hexagonal WC, +2.4% uniaxial strain along [0001], other dimensions held; optPBE-vdW (remark: without LO-TO splitting); highest zone-center phonon: 565 cm⁻¹
magnesium yttrium zinc germanide MgYZnGe₂ in P3m1, trigonal; DFT (PBEsol); elastic constant C33: 101.3 GPa; elastic constant C44: 30.79 GPa; Drude plasma energy (mean over directions): 4.806 eV; Drude plasma energy (in the basal plane): 4.751 eV; Drude plasma energy (along c): 4.913 eV; resistivity times mean free path, ρλ (mean over directions): 15.03 10⁻¹⁶ Ω m²
ceria (CeO2) in Fm-3m, +1.5% shear strain between [001] and [110]; PET-OMat-S (machine-learned potential); energy relative to the unstrained cell: 0.485 meV/atom; shear stress: 0.750 GPa
CaAuZn₂Sn intermetallic in I4mm, tetragonal; SevenNet-l3i5 (machine-learned potential); volume: 22.1 Å³ per atom
sodium barium silver bromide NaBa₂AgBr₆ in R3, rhombohedral, at 0.5 GPa; SevenNet-0 (machine-learned potential); volume: 34.1 Å³ per atom
Ti2GaN in R-3m; r2SCAN meta-GGA (remark: without LO-TO splitting); highest zone-center phonon: 597 cm⁻¹
indium gallium aluminum arsenide InGa₂AlAs₄ in I-4, tetragonal; HSE06 hybrid DFT; calculated band gap: 1.43 eV
Sc₂ZnGeO₆ in R3, rhombohedral; vdW-DF3-opt1; hole mass (harmonic mean over directions): 1.533 m_e
titanium gallium boride TiGaB in P-6m2, hexagonal, +1% biaxial strain in the (0001) plane, other dimensions held; r2SCAN meta-GGA (remark: without LO-TO splitting); highest zone-center phonon: 609 cm⁻¹
ScSi in Pnma; r2SCAN meta-GGA; electron-phonon coupling constant λ: 0.222; electrons' mean free path at 300 K: 9.549 nm
titanium tin tantalum sulfide TiSnTaS₆ in P3m1, trigonal; PBEsol+SOC; calculated band gap: 0.00 eV
hafnium zirconium sulfide HfZr₂S₆ in C2/m, monoclinic; DFT (PBEsol); bulk modulus: 49 GPa
CaGaAlS4 in P4/nbm; r2SCAN meta-GGA; calculated band gap: 2.83 eV
Y₂LuRu₂In intermetallic in I4/mmm, tetragonal; r2SCAN meta-GGA; volume: 21.4 Å³ per atom
AuCu₄In intermetallic in F-43m, cubic; HSE06 hybrid DFT (remark: without LO-TO splitting); highest zone-center phonon: 295 cm⁻¹
Tl₂HSBr in P4mm, tetragonal; DFT-LDA; hole mass (harmonic mean over directions): 0.234 m_e
Mg2CdZnSe4 in P-4m2; r2SCAN meta-GGA; volume: 26.0 Å³ per atom
Ge2SiN4 in R3m; DFT-LDA (remark: doubtful: it includes the strain energy of another functional's geometry); formation energy: -0.77 eV per atom
KNaCdSnS₄ in I-4, tetragonal; r2SCAN meta-GGA; volume: 26.8 Å³ per atom
ordered ZrTe₀.₇₅S₀.₂₅ in Pm, monoclinic; HSE06 hybrid DFT; transverse speed of sound in a polycrystal: 2.693 km/s; elastic Debye temperature: 314.6 K
LaAgMgCd4 in P4/mmm; r2SCAN meta-GGA; density: 6.809 g/cm³; mean distance to the nearest neighbour: 2.984 Å; lattice constant a: 4.911 Å; lattice constant c: 7.289 Å; mean distance from the Cd site to its 11 nearest neighbours: 3.244 Å
cassiterite (SnO₂), +3% shear strain between [100] and [001]; r2SCAN meta-GGA; energy relative to the unstrained cell: 3.405 meV/atom; shear stress: 2.993 GPa
mercury zinc cadmium selenide HgZnCdSe₃ in Cc, monoclinic; HSE06 hybrid DFT; mean distance from Zn to its 4 nearest neighbours: 2.481 Å; mean distance from Cd to its 4 nearest neighbours: 2.654 Å
Mo2Ga in I4/mmm; PET-MAD-S 1.6 (machine-learned potential); shear modulus (Hill average): 81.67 GPa; Young's modulus (Hill average): 210.1 GPa; elastic constant C11: 265.4 GPa; elastic constant C12: 120.9 GPa; elastic constant C13: 120.5 GPa; elastic constant C33: 223.2 GPa